Calculated properties

At the DFT-r2SCAN level, a freestanding 0.8-nm-thick (010)-oriented thin film of Ru2Si (space group No. 62) (decomposed using atomic-sphere projections, conduction along [100] at 300 K, film of 4 atomic planes) shows a share of the ballistic conductance (layer 1 from the top, Ru/Si) of 26.5 % and a share of the ballistic conductance (layer 2 from the top, Ru/Si) of 23.5 %.
According to DFT-r2SCAN, a free-standing 1.22 nm thick (101) film of Al3Zr (space group I4/mmm) (D023 structure, 25 atomic layers, both faces Al-terminated and cut 0.49 Å above the next Al layer, 300 K, current along [010], by projection on atomic spheres) has a share of the ballistic conductance (layer 7 from the top, Al) of 1.1 %, a share of the ballistic conductance (layer 8 from the top, Al) of 1.5 %, a share of the ballistic conductance (layer 9 from the top, Al) of 1.1 %, a share of the ballistic conductance (layer 10 from the top, Al) of 1.1 %, a share of the ballistic conductance (layer 11 from the top, Al) of 1.0 % and a share of the ballistic conductance (layer 12 from the top, Zr) of 9.7 %.
According to DFT-r2SCAN, a freestanding 0.39-nm-thick (111)-oriented thin film of TaC (space group No. 225) (3 atomic planes, both outermost planes Ta, [10-1] transport at 300 K, from projections onto atom-centered spheres) has a share of the ballistic conductance (layer 1 from the top, Ta) of 48.2 % and a share of the ballistic conductance (layer 2 from the top, C) of 3.5 %.
At the DFT-r2SCAN level, a freestanding 1.28-nm-thick (0001)-oriented thin film of WC (space group No. 187) (9-atomic-layer slab, W termination on both surfaces, ordered Cl overlayer adsorbed on the upper one at a coverage of 6.8 atoms/nm², 300 K, current ∥ [11-20], atomic-sphere projection) (remark: the adsorbed atoms are so close that they probably repel and overlap) shows a share of the ballistic conductance (on the adsorbed Cl) of 1.1 %, a share of the ballistic conductance (layer 1 from the top, W) of 26.7 %, a share of the ballistic conductance (layer 2 from the top, C) of 1.0 %, a share of the ballistic conductance (layer 3 from the top, W) of 12.9 %, a share of the ballistic conductance (layer 4 from the top, C) of 0.2 % and a share of the ballistic conductance (layer 5 from the top, W) of 13.3 %.
According to DFT-r2SCAN, a freestanding 0.92-nm-thick (111)-oriented thin film of AlTi (space group No. 123) (four-atom-cell indexing, 4-layer film, 300 K, transport direction [1-10], via atomic-sphere projection) (remark: magnetic here, unlike the bulk, perhaps spuriously; functionals differ widely on its moments) has a share of the ballistic conductance (layer 3 from the top, Al/Ti) of 26.2 % and a share of the ballistic conductance (layer 4 from the top, Al/Ti) of 23.7 %.
According to DFT-r2SCAN, a freestanding 5.08-nm-thick (110)-oriented thin film of AlIr (space group No. 221) (decomposed using atomic-sphere projections, conduction along [001] at 300 K, film of 24 atomic planes) has a share of the ballistic conductance (layer 7 from the top, Al/Ir) of 3.4 %, a share of the ballistic conductance (layer 8 from the top, Al/Ir) of 3.5 %, a share of the ballistic conductance (layer 9 from the top, Al/Ir) of 3.3 %, a share of the ballistic conductance (layer 10 from the top, Al/Ir) of 3.3 %, a share of the ballistic conductance (layer 11 from the top, Al/Ir) of 3.3 % and a share of the ballistic conductance (layer 12 from the top, Al/Ir) of 3.3 %.
According to DFT-r2SCAN, a freestanding 2.95-nm-thick (001)-oriented thin film of NbAs (space group No. 109) (thickness 20 atomic layers, Nb-terminated upper face and a different lower face, T = 300 K, current flow along the less resistive in-plane <100> axis, decomposed by projection onto atom-centered spheres) (remark: magnetic here, unlike the bulk, perhaps spuriously) has a share of the ballistic conductance (layer 7 from the top, Nb) of 6.0 %, a share of the ballistic conductance (layer 8 from the top, As) of 0.6 %, a share of the ballistic conductance (layer 9 from the top, Nb) of 3.7 %, a share of the ballistic conductance (layer 10 from the top, As) of 0.6 %, a share of the ballistic conductance (layer 11 from the top, Nb) of 4.0 % and a share of the ballistic conductance (layer 12 from the top, As) of 0.7 %.
According to DFT-r2SCAN, a freestanding 0.45-nm-thick (001)-oriented thin film of AlCu3 (space group No. 59) (with the a axis shorter than b, 4 atomic layers, both faces Al/Cu-terminated and cut 0.77 Å above the next Cu layer, 300 K, current along [100], by projection on atomic spheres) has a share of the ballistic conductance (layer 1 from the top, Al/Cu) of 20.7 % and a share of the ballistic conductance (layer 2 from the top, Cu) of 29.3 %.
According to DFT-r2SCAN, a freestanding 1.12-nm-thick (110)-oriented thin film of W (space group No. 229) (5 atomic planes, ordered array of 7 Cl adatoms per nm² on the upper surface, at 300 K, current flow in the [1-1-1] direction, resolved by projecting onto atom-centered spheres) (remark: the adsorbed atoms are so close that they probably repel and overlap) has a share of the ballistic conductance (on the adsorbed Cl) of 1.9 %, a share of the ballistic conductance (layer 1 from the top) of 24.6 %, a share of the ballistic conductance (layer 2 from the top) of 13.7 %, a share of the ballistic conductance (layer 3 from the top) of 14.3 %, a share of the ballistic conductance (layer 4 from the top) of 14.1 % and a share of the ballistic conductance (layer 5 from the top) of 31.5 %.
According to DFT-r2SCAN, a freestanding 0.83-nm-diameter nanowire oriented along the [100] direction of ZrSi2 (space group No. 63) (12-atom Zr4Si8 repeat unit, axial transport at 300 K, atomic-sphere projection) (remark: partly reconstructed from the ideal cut) has a share of the ballistic conductance (on the undercoordinated atoms) of 96.0 %.
At the DFT-r2SCAN level, a freestanding 1.75-nm-thick (110)-oriented thin film of HfN (space group No. 225) (decomposed using atomic-sphere projections, conduction along [1-10] at 300 K, film of 11 atomic planes) (remark: magnetic here, unlike the bulk, perhaps spuriously) shows a share of the ballistic conductance (layer 1 from the top, Hf/N) of 11.8 %, a share of the ballistic conductance (layer 2 from the top, Hf/N) of 6.2 %, a share of the ballistic conductance (layer 3 from the top, Hf/N) of 8.6 %, a share of the ballistic conductance (layer 4 from the top, Hf/N) of 9.6 %, a share of the ballistic conductance (layer 5 from the top, Hf/N) of 9.4 % and a share of the ballistic conductance (layer 6 from the top, Hf/N) of 8.5 %.
At the DFT-r2SCAN level, a freestanding 0.87-nm-thick (111)-oriented thin film of TiSi2 (space group No. 70) (a the shortest and c the longest lattice parameter, 14-atomic-layer film, Si-terminated top and bottom by a cut 0.28 Å above the next Si layer, N coverage of 4.4 atoms/nm² as an ordered layer on the top face, temperature 300 K, transport direction [1-10], partitioned by atomic-sphere projection) shows a share of the ballistic conductance (layer 12 from the top, Si) of 3.3 %, a share of the ballistic conductance (layer 13 from the top, Si) of 5.0 % and a share of the ballistic conductance (layer 14 from the top, Si) of 3.4 %.